Simulation summary

- m-HfO$_{2}$, defect pair of a Ta-on-Hf substitution and a Ba-on-Hf substitution: r²SCAN metastable transition level above valence band (0/-1) 0.70 eV